DFT results

We ran r2SCAN+D3(BJ) on SnZrS3Se (P3m1) (-0.75% biaxial strain in the (0001) plane) and found that its volume is 23.4 Å³ per atom.
We ran r²SCAN on NbMo2N3 (P-6) and found that its volume is 11.0 Å³ per atom.